DFT results

With DFT (LDA), we obtain for BeZnS2(0 1 0) [Pmc21, orthorhombic] (thickness t = 12.5 Å) an EA of 3.29 eV. With HISS, we obtain for SrSiV2O8(10-10) [P-3, trigonal] (thickness t = 9.2 Å) an EA of 4.65 eV. With DFT (LDA), we obtain for Cs2TiClBr5(1 0 0) [I4mm, tetragonal] (thickness t = 7.5 Å) an EA of 4.90 eV. With DFT (LDA), we obtain for Mg3Se2Te(0 1 0) [Cc, monoclinic] (thickness t = 6.5 Å) an EA of 3.36 eV. With DFT (r2SCAN), we obtain for Cs2GeF2Cl4(1 0 0) [I4/mmm, tetragonal] (thickness t = 7.0 Å) an EA of 3.09 eV. Calculations on Tl2CdGeS4(1 0 0) [I-42m, tetragonal] (thickness t = 11.5 Å) with DFT (LDA) yield an EA of 5.13 eV. Calculations on a neutral Mo antisite on the Se site (next to 2 Mo and 1 W) in a sheet of WMoVSe6 (27-atom supercell) with DFT-PBEsol (remark: doubtful) yield an EA of 4.68 eV. With DFT (r2SCAN), we obtain for the (110) surface of Ba2MgSeO6 [Fm-3m] (8.4 Å film) an EA of 4.19 eV. Calculations on ZrNH(1 1 0) [F-43m, cubic] (thickness t = 7.0 Å) with DFT (r2SCAN) yield an EA of 2.53 eV. Calculations on the (010) surface of Cd2STe [Pmc21] (22.5 Å film) with hybrid DFT (HSE06) yield an EA of 4.27 eV. Calculations on CsMgInAs2(0 1 0) [C2/m, monoclinic] (thickness t = 4.4 Å) with hybrid DFT (HSE06) yield an EA of 2.48 eV. Calculations on hexagonal YH3O3(10-10) (thickness t = 10.8 Å) with WC yield an EA of 1.77 eV. Calculations on ScIrO4(0 0 1) [P21/c, monoclinic] (thickness t = 3.5 Å) with HISS yield an EA of 5.19 eV. Calculations on AgInTe2(11-20) [P3m1, trigonal] (thickness t = 9.1 Å) with DFT (LDA) yield an EA of 4.52 eV. Calculations on the (110) surface of Rb2TeO2F4 [C2/m] (20.7 Å film) with DFT-PBEsol yield an EA of 2.75 eV. Calculations on the (010) surface of In2GaSb3 [Imm2] (13.5 Å film) with DFT (LDA) yield an EA of 4.23 eV.